DFT results

Calculations on the (110) face of strontium tungsten oxide [Cmc21] (3.7-Å-thick slab) with HSE yield a calculated smallest direct gap of 6.259 eV.
With SG4, we obtain for neutral antisite niobium on the tantalum sublattice (Nb_Ta) (14-fold site) in Ta3NbMo2 [P4/mmm] (vs. pure elements, 24 atoms/cell) (remark: doubtful: it includes the strain energy of another functional's geometry) a formation enthalpy of 0.05 eV.
Calculations on In16MgSe15 [P3m1] with HSE yield a calculated largest energy gap near the Fermi level of 0.559 eV and a calculated HOMO-LUMO gap of 0.000 eV.
Calculations on the (100) face of Ag2SnS2Se [Cmc21] (6.1-Å-thick slab) with r²SCAN+D3(BJ) yield an electron affinity (EA) of 4.17 eV.
Calculations on the (110) face of Mg2Sc3Ni2 [Cmmm] (7.2-Å-thick slab) with r²SCAN yield an E_vac − EF of 3.61 eV.
Calculations on germanium-site gallium (Ga_Ge) in EuHgGeSe4 [Ama2] (1-in-4 replacement) with r²SCAN yield a M_tot per cell of 27 Bohr magnetons and a max. atomic spin moment ms of 6.757 Bohr magnetons.
Calculations on Br substituting for S (4-fold site) in V3S4 [P63/m] (1 in 16) with HSE (remark: doubtful: it includes the strain energy of another functional's geometry) yield a substitution energy of 0.57 eV.
Calculations on selenium-site phosphorus (P_Se) (site 4 of 8) in a sheet of Hf3Zr2S2Se8 (6.25% P-doped) with r²SCAN yield an E_vac − EF of 6.17 eV.
With r²SCAN+D3(BJ), we obtain for an ultrathin sheet of AlGeTe3 [P-31m] (thickness 1 layer) an IP of 5.51 eV.
With vdW-DF-C09, we obtain for the (101) surface of IrNiSn4 [P4/mmm] (10.9 Å film) an E_vac − EF of 4.23 eV.
Calculations on the (010) face of SrCuMnSe3 [P21/m] (3.9-Å-thick slab) with r²SCAN yield a magnetization M of 0.67 μ_B/atom.
With HSE12s, we obtain for the (11-20) face of IrRh2Ni2Al5 [R3m] (8.3-Å-thick slab) a calculated energy gap of 0.00 eV.